Calculated properties

Q: What does SevenNet-l3i5 (machine-learned potential) give for monoclinic Co1 Mn1 Sb4 in #10?
A: The volume is 21.7 Å³ per atom.

Q: What does DFT (PBE) give for PbSnSSe in R3m?
A: The volume is 27.5 Å³ per atom.